Calculated properties

- TbOs2Si2 (I4/mmm): r²SCAN formation energy -0.8 eV atom⁻¹
- Ta4C2N (R-3m): GGA-PBEsol formation energy -0.8 eV atom⁻¹